Simulation summary

DD-PBE0 + transition-state theory with r2SCAN prefactors run on interstitial hydrogen in amorphous indium gallium oxide (In:Ga = 1:2), structure 7, 180 atoms per cell (remark: a learned potential made the glass; the activation energy is too high, to judge by measurements) finished: diffusion activation energy of the defect (charge state +1, 100–400 °C) = 1.29 eV, log10 of the diffusion pre-exponential factor D0 in cm²/s, charge state +1, 100 to 400 °C = -1.8
ωB97X-D3(BJ) run on gaseous CdO, name: cadmium monoxide (remark: the neutral has a lower form) finished: Cd-O internuclear distance = 2.064 Å
ωB97M-V//ωB97X-D3(BJ) run on the gas-phase dissociative electron attachment e⁻ + NbO(OMe)3 → NbO(OMe)2 + OCH3⁻ (remark: not checked against measurements) finished: thermodynamic energy threshold E_thr at 0 K = 3.06 eV
r2SCAN run on H interstitial in amorphous In-Ga-Zn-O (In:Ga:Zn = 3:1:1), average for O sites with 4 In nearest neighbors (remark: a learned potential made the glass; not checked against measurements) finished: energy relative to the average O site, charge +1 = 0.12 eV
PBE0-D3(BJ)//ωB97X-D3(BJ) run on gas-phase dissociation Nb(NEt2) → Nb + NEt2 (remark: not checked against measurements) finished: bond dissociation energy at 0 K = 3.33 eV
transition-state theory on rev-vdW-DF2//r2SCAN+rVV10 run on amorphous Si3N4 with 4.3 NH2 and 4.3 NH per nm², reaction Ru(tmm)(CO)3 → Ru(tmm)(CO)2* + CO (Ru(tmm)(CO)3 = tricarbonyl(trimethylenemethane)ruthenium) at a full inhibitor layer of CF3COOH (bound by CF3COOH + NH2* → C2O2F3* + NH3; 3.4 per nm²), less one molecule per cell,, 1.16 nm² cell, gas at 10 Pa (remark: not checked against measurements; an unconfirmed saddle; its edge-sharing tetrahedra may be unusually reactive; one patch of a glass that a learned potential made; the slab has a lower form; with estimated vibrations) finished: lg(r_net / s⁻¹) per site, competing pathways excluded, T = 150 °C = -16.5, lg(r_net / s⁻¹) per site, competing pathways excluded, T = 250 °C = -13.4, lg(r_net / s⁻¹) per site, competing pathways excluded, T = 350 °C = -11.3
ωB97M-V//ωB97X-D3(BJ) run on loss of F⁺ from gas-phase POF3⁺ leaving neutral POF2 (remark: not checked against measurements) finished: dissociation energy at 0 K = 11.09 eV
transition-state theory on rev-vdW-DF2//r2SCAN+rVV10 run on O-covered TiN(111) (1 ML O in the sites the next N layer would occupy), 1/3 of the O carrying H, tricarbonyl(trimethylenemethane)ruthenium adsorbed, simulation cell cross-section 0.93 nm² (remark: not checked against measurements) finished: Arrhenius activation energy for molecular desorption (250 °C) = 0.49 eV, log10 of the first-order rate constant for molecular desorption in s⁻¹ at 150 °C = 11.3, log10 of the first-order rate constant for molecular desorption in s⁻¹ at 250 °C = 12.5
ωB97X-D3(BJ) run on gaseous MoCl6, name: molybdenum hexachloride finished: centre-to-ligand Mo–Cl distance = 2.264 Å, narrowest Cl–Mo–Cl angle = 90 deg, largest Cl–Mo–Cl bond angle = 180 deg
r2SCAN+rVV10//PBE0-D3(BJ) run on the gas-phase reaction CH3C(O)CHO → OCHCO + CH3 (remark: not checked against measurements) finished: reaction enthalpy ΔrH at T = 298 K = 303.8 kJ mol⁻¹
rev-vdW-DF2 run on overlayer of H atoms on ε-TaN(10-11) (N termination), cell cross-section 1.12 nm^2 finished: eΦ at an adsorbate coverage of 23.2 per nm² = 5.41 eV, mean Bader charge per adsorbate at 23.2 per nm² = -0.21 e
r2SCAN+rVV10 run on amorphous La2O3, reaction La-O + HF → La-F + H-O of one molecule with one La-O bond, at one 2.48 Å bond picked as typical, with the attacked La bonded to 7 O, and the leaving O to 4 La at angles of 93°, 98° and 103° to the bond (remark: this method missed its lab check on reaction energies; a learned potential made the glass; other bonds change too; the search is unsure in glasses with a metal; the molecule falls apart with no barrier; the attacked bond doesn't fully break) finished: reaction free energy (25 °C, 1 bar of each gas) = -0.90 eV, reaction free energy (400 °C, 1 bar of each gas) = -0.28 eV, reaction free energy (900 °C, 1 bar of each gas) = 0.51 eV
a collision-limit estimate on ωB97M-V//PBE0-D3(BJ) run on gas-phase reaction Zr(NCO)4 → Zr(NCO)3 + NCO (remark: not checked against measurements) finished: log10(k∞,max/s⁻¹) at 200 °C = -35.1, log10(k∞,max/s⁻¹) at 300 °C = -25.6, log10(k∞,max/s⁻¹) at 400 °C = -18.9
r2SCAN run on hafnium at the [1-10] tilt Σ3 (112) symmetric coincidence-site-lattice grain boundary in BCC Mo, X_Mo substitutional at the GB, distance to GB plane 1.4 Å, one X atom per 0.73 nm² (remark: this method missed its lab check) finished: ΔE_seg (bulk Mo substitutional reference, negative = exothermic segregation) = 0.11 eV
LAK on r2SCAN geometries run on amorphous In-Ga-Zn oxide (In:Ga:Zn = 2:2:1), Zn atom (bonded to 4 O; 3.74 Å from the defect) at interstitial H (charge -1; as H on metal; nearest metals Zn at 1.6 Å, In at 1.9 Å, In at 3.0 Å, Zn at 3.3 Å and Zn at 3.3 Å) (remark: such values missed their lab check; a learned potential made the glass; usually not the lowest form at this charge; includes a lasting rearrangement of the glass; the sign means little, as η is near 1) finished: C_Q (e²qQ/h) of ⁶⁷Zn = -20.2 MHz
transition-state theory on rev-vdW-DF2//r2SCAN+rVV10 run on clean (110) facet of W, MoCl5 adsorbed on a full inhibitor layer of butanoic acid (bound by nPrCOOH → C4H7O* + O* + ½ H2; 4.0 per nm²), supercell area 1.48 nm², p_gas = 10 Pa (remark: not checked against measurements; with estimated vibrations) finished: log10(equilibrium coverage) of the molecularly adsorbed species at 400 °C, as a fraction of sites and with reactions neglected = -6.8